DFT results

1. gaseous Nb(OMe), name: methoxoniobium: r2SCAN-D4//ωB97X-D3(BJ) (remark: the singlet is spin-contaminated, so the true gap may differ much) electronic energy of the singlet relative to the quintet 0.78 eV
2. gaseous Ru(OMe)⁺, quintet, cation of: methoxoruthenium: ωB97M-V//ωB97X-D3(BJ) (remark: the singlet is spin-contaminated, so the true gap may differ much) electronic energy of the singlet relative to the quintet 0.50 eV
3. gaseous MoMe3⁻, quintet, anion of: trimethylmolybdenum: PBE0-D3(BJ)//ωB97X-D3(BJ) (remark: the singlet is spin-contaminated, so the true gap may differ much; a ground state's spin is unsure) electronic energy of the singlet relative to the quintet 0.61 eV
4. gaseous Ru(dmae)⁻, quintet, anion of: (2-dimethylaminoethoxo)ruthenium: PBE0-D3(BJ)//ωB97X-D3(BJ) (remark: the singlet is spin-contaminated, so the true gap may differ much) electronic energy of the singlet relative to the quintet 0.41 eV
5. gaseous IrF2⁺, quintet, cation of: iridium difluoride: r2SCAN-D4//ωB97X-D3(BJ) (remark: the singlet is spin-contaminated, so the true gap may differ much) electronic energy of the singlet relative to the quintet 0.66 eV
6. gaseous RuMe⁺, quintet, cation of: methylruthenium: PBE0-D3(BJ)//ωB97X-D3(BJ) (remark: the singlet is spin-contaminated, so the true gap may differ much; a ground state's spin is unsure) electronic energy of the singlet relative to the quintet 0.75 eV
7. gaseous WClBr, name: bromochlorotungsten: B2GP-PLYP-D3(BJ)//ωB97X-D3(BJ) (remark: the singlet is spin-contaminated, so the true gap may differ much; a ground state's spin is unsure) electronic energy of the singlet relative to the quintet 0.48 eV
8. gaseous NiOF⁺, quintet, cation of: fluorooxonickel: ωB97M-V//ωB97X-D3(BJ) (remark: the singlet is spin-contaminated, so the true gap may differ much; a ground state's spin is unsure) electronic energy of the singlet relative to the quintet 0.08 eV
9. gaseous Nb(OEt), name: ethoxoniobium: r2SCAN-D4//ωB97X-D3(BJ) (remark: the singlet is spin-contaminated, so the true gap may differ much) electronic energy of the singlet relative to the quintet 0.76 eV
10. gaseous ReO⁺, quintet, cation of: rhenium monoxide: ωB97M-V//ωB97X-D3(BJ) (remark: the singlet is spin-contaminated, so the true gap may differ much; a ground state's spin is unsure) electronic energy of the singlet relative to the quintet 0.23 eV
11. gaseous WFCl2⁻, quintet, anion of: dichlorofluorotungsten: ωB97M-V//ωB97X-D3(BJ) (remark: the singlet is spin-contaminated, so the true gap may differ much; a ground state's spin is unsure) electronic energy of the singlet relative to the quintet 0.43 eV
12. gaseous W(CO)(N2), name: carbonyl(dinitrogen)tungsten: B2GP-PLYP-D3(BJ)//ωB97X-D3(BJ) (remark: the singlet is spin-contaminated, so the true gap may differ much; a ground state's spin is unsure) electronic energy of the singlet relative to the quintet 0.04 eV